Computed values

compound & method & remark & result & observed \\
\hline
ZnTe/ZnSTe (Te fraction 0.75) interface, pseudomorphic on ZnS₀.₂₅Te₀.₇₅(001) & HSE06 + spin-orbit coupling & - & electron barrier from ZnTe into ZnS₀.₂₅Te₀.₇₅ -0.476 eV; hole barrier from ZnTe into ZnS₀.₂₅Te₀.₇₅ 0.274 eV; computed bandgap of ZnTe 2.02 eV; computed bandgap of ZnS₀.₂₅Te₀.₇₅ 1.82 eV & - \\
β-Al₀.₇₅In₀.₅Ga₀.₇₅O₃/β-Al₀.₇₅In₀.₂₅GaO₃ interface, pseudomorphic on β-Ga₂O₃(2̄01) & a dielectric-dependent hybrid + spin-orbit coupling & - & electron barrier from β-Al₀.₇₅In₀.₅Ga₀.₇₅O₃ into β-Al₀.₇₅In₀.₂₅GaO₃ 0.326 eV; computed bandgap of β-Al₀.₇₅In₀.₅Ga₀.₇₅O₃ 4.97 eV; computed bandgap of β-Al₀.₇₅In₀.₂₅GaO₃ 5.53 eV & - \\
SiGe (Ge fraction 0.90625)/SiGe (Ge fraction 0.875) interface, pseudomorphic on Si(001) & HSE06 + spin-orbit coupling & - & electron barrier from Si₀.₀₉₃₇₅Ge₀.₉₀₆₂₅ into Si₀.₁₂₅Ge₀.₈₇₅ -0.0120 eV; hole barrier from Si₀.₀₉₃₇₅Ge₀.₉₀₆₂₅ into Si₀.₁₂₅Ge₀.₈₇₅ 0.0335 eV; computed bandgap of Si₀.₀₉₃₇₅Ge₀.₉₀₆₂₅ 0.513 eV; computed bandgap of Si₀.₁₂₅Ge₀.₈₇₅ 0.534 eV & - \\
AlGaAs (Al fraction 0.5)/GaAs interface, pseudomorphic on GaAs(110) & HSE06 + spin-orbit coupling & - & electron barrier from Al₀.₅Ga₀.₅As into GaAs -0.353 eV; hole barrier from Al₀.₅Ga₀.₅As into GaAs -0.285 eV; computed bandgap of Al₀.₅Ga₀.₅As 1.94 eV; computed bandgap of GaAs 1.30 eV & the interface of GaAs with Ga0.5Al0.5As: valence band offset 210 meV (in size, deduced from two-dimensional hole gas at modulation-doped heterojunction) \\
Ba₀.₅Pb₀.₅SnO₃/SrZr₀.₇₅Ti₀.₂₅O₃ interface, pseudomorphic on BaTiO₃(001) & a dielectric-dependent hybrid + spin-orbit coupling & this method failed a lab check: barrier for electrons & electron barrier from Ba₀.₅Pb₀.₅SnO₃ into SrZr₀.₇₅Ti₀.₂₅O₃ 1.16 eV & - \\
GaAs/Al₀.₁₂₅Ga₀.₈₇₅As₀.₁₈₇₅P₀.₈₁₂₅ interface, pseudomorphic on GaAs(001) & HSE06 + spin-orbit coupling & - & electron barrier from GaAs into Al₀.₁₂₅Ga₀.₈₇₅As₀.₁₈₇₅P₀.₈₁₂₅ 0.0823 eV; hole barrier from GaAs into Al₀.₁₂₅Ga₀.₈₇₅As₀.₁₈₇₅P₀.₈₁₂₅ 0.294 eV; computed bandgap of GaAs 1.30 eV; computed bandgap of Al₀.₁₂₅Ga₀.₈₇₅As₀.₁₈₇₅P₀.₈₁₂₅ 1.68 eV & - \\
ZnCdSe (Zn fraction 0.25)/CdMgTe (Cd fraction 0.125) interface, pseudomorphic on Cd₀.₁₂₅Mg₀.₈₇₅Se₀.₅Te₀.₅(001) & HSE06 + spin-orbit coupling & - & electron barrier from Zn₀.₂₅Cd₀.₇₅Se into Cd₀.₁₂₅Mg₀.₈₇₅Te 1.48 eV; hole barrier from Zn₀.₂₅Cd₀.₇₅Se into Cd₀.₁₂₅Mg₀.₈₇₅Te -0.139 eV; computed bandgap of Zn₀.₂₅Cd₀.₇₅Se 1.36 eV; computed bandgap of Cd₀.₁₂₅Mg₀.₈₇₅Te 2.70 eV & - \\
PbHfO₃/Sr₀.₅Ca₀.₅Zr₀.₂₅Ti₀.₇₅O₃ interface, pseudomorphic on KTaO₃(001) & a dielectric-dependent hybrid + spin-orbit coupling & this method failed a lab check: barrier for electrons & electron barrier from PbHfO₃ into Sr₀.₅Ca₀.₅Zr₀.₂₅Ti₀.₇₅O₃ -0.0809 eV & - \\
Ge/Si0.875Ge0.125 on Si(001) & HSE06 + spin-orbit coupling & - & electron barrier from Ge into Si₀.₈₇₅Ge₀.₁₂₅ -0.361 eV; hole barrier from Ge into Si₀.₈₇₅Ge₀.₁₂₅ 0.928 eV; computed bandgap of Ge 0.455 eV; computed bandgap of Si₀.₈₇₅Ge₀.₁₂₅ 1.02 eV & - \\
In0.6875Al0.3125P/In0.4375Al0.5625As on In0.4375Al0.5625As(001) & HSE06 + spin-orbit coupling & - & electron barrier from In₀.₆₈₇₅Al₀.₃₁₂₅P into In₀.₄₃₇₅Al₀.₅₆₂₅As -0.0961 eV; hole barrier from In₀.₆₈₇₅Al₀.₃₁₂₅P into In₀.₄₃₇₅Al₀.₅₆₂₅As -0.225 eV; computed bandgap of In₀.₆₈₇₅Al₀.₃₁₂₅P 1.91 eV; computed bandgap of In₀.₄₃₇₅Al₀.₅₆₂₅As 1.59 eV & - \\
InGaSb (In fraction 0.3125)/GaSb interface, pseudomorphic on In₀.₃₁₂₅Ga₀.₆₈₇₅Sb(001) & HSE06 + spin-orbit coupling & - & electron barrier from In₀.₃₁₂₅Ga₀.₆₈₇₅Sb into GaSb 0.0824 eV; hole barrier from In₀.₃₁₂₅Ga₀.₆₈₇₅Sb into GaSb -0.0682 eV; computed bandgap of In₀.₃₁₂₅Ga₀.₆₈₇₅Sb 0.282 eV; computed bandgap of GaSb 0.296 eV & - \\
In0.1875Ga0.8125P/GaP0.5Sb0.5 on GaAs(001) & HSE06 + spin-orbit coupling & - & electron barrier from In₀.₁₈₇₅Ga₀.₈₁₂₅P into GaP₀.₅Sb₀.₅ 0.154 eV; hole barrier from In₀.₁₈₇₅Ga₀.₈₁₂₅P into GaP₀.₅Sb₀.₅ -0.751 eV; computed bandgap of In₀.₁₈₇₅Ga₀.₈₁₂₅P 1.85 eV; computed bandgap of GaP₀.₅Sb₀.₅ 1.25 eV & - \\
AlGaN (Al fraction 0.1875)/In₀.₀₆₂₅Al₀.₂₅Ga₀.₆₈₇₅N interface, pseudomorphic on Al₀.₁₈₇₅Ga₀.₈₁₂₅N(101̄0) & HSE06 + spin-orbit coupling & - & electron barrier from Al₀.₁₈₇₅Ga₀.₈₁₂₅N into In₀.₀₆₂₅Al₀.₂₅Ga₀.₆₈₇₅N -0.100 eV; computed bandgap of Al₀.₁₈₇₅Ga₀.₈₁₂₅N 3.62 eV; computed bandgap of In₀.₀₆₂₅Al₀.₂₅Ga₀.₆₈₇₅N 3.54 eV & - \\
In0.25Ga0.75As/Al0.125Ga0.875As0.75Sb0.25 on GaAs(001) & HSE06 + spin-orbit coupling & - & electron barrier from In₀.₂₅Ga₀.₇₅As into Al₀.₁₂₅Ga₀.₈₇₅As₀.₇₅Sb₀.₂₅ 0.370 eV; hole barrier from In₀.₂₅Ga₀.₇₅As into Al₀.₁₂₅Ga₀.₈₇₅As₀.₇₅Sb₀.₂₅ -0.220 eV; computed bandgap of In₀.₂₅Ga₀.₇₅As 0.950 eV; computed bandgap of Al₀.₁₂₅Ga₀.₈₇₅As₀.₇₅Sb₀.₂₅ 1.10 eV & - \\
SrSnO₃/K₀.₅Na₀.₅TaO₃ interface, pseudomorphic on BaSn₀.₂₅Ti₀.₇₅O₃(001) & a dielectric-dependent hybrid + spin-orbit coupling & this method failed a lab check: barrier for electrons & electron barrier from SrSnO₃ into K₀.₅Na₀.₅TaO₃ -0.0466 eV & - \\
AlSb/InAsSb (Sb fraction 0.375) interface, pseudomorphic on InAs₀.₆₂₅Sb₀.₃₇₅(001) & HSE06 + spin-orbit coupling & a layer has next to no gap & electron barrier from AlSb into InAs₀.₆₂₅Sb₀.₃₇₅ -1.26 eV; hole barrier from AlSb into InAs₀.₆₂₅Sb₀.₃₇₅ -0.116 eV; computed bandgap of AlSb 1.39 eV; computed bandgap of InAs₀.₆₂₅Sb₀.₃₇₅ 0.00490 eV & - \\